Computed values

Formula; Symmetry; Case; Functional; Remark; Result
V2CdBr6; -; neutral V-on-Br antisite (next to 3 V) in a sheet, 27-atom cell; DFT-HSE06; "not the ground state; doubtful"; electron affinity 3.56 eV
Li2MnBr5; Cm; Co substituting for Mn, 1 in 4; r²SCAN+rVV10; -; substitution energy 2.24 eV
Ta2VFe3; R-3m, rhombohedral; -; DFT-PBEsol; -; "density of states within about 0.4 eV of the Fermi level 1.214 states/eV per atom; spin polarisation near the Fermi level -11.83 %; largest spin moment on one atom 0.784 μB"
ordered Sc0.5In0.5N; P-4m2, tetragonal; -; M11; -; "calculated widest gap near the Fermi level 7.351 eV; calculated gap between filled and empty levels 7.351 eV"
celestine (strontium sulfate); Pnma, orthorhombic; (001) surface plane, 6.9 Å film; DFT-HSE06; -; "mean distance to the nearest neighbour 1.648 Å; distance between the film's outermost nuclei 6.191 Å; shortest distance between two atoms 1.437 Å"
manganese gallium nitride (Mn3GaN); R-3m, rhombohedral; point defect O_N, 1 in 7; DFT-PBEsol; doubtful: the average over energy may be far from the value at the Fermi level itself, and can even change the other way; "density of states within about 0.4 eV of the Fermi level 0.779 states/eV per atom; spin polarisation near the Fermi level -11.58 %"
Au2Cu; -; (001) surface slab, about 11 Å thick; DFT (LDA); -; work function 5.40 eV
BeZnCuGaSe4; I-4, tetragonal; -; PET-OMAD-S (machine-learned potential); -; volume 20.4 Å³ per atom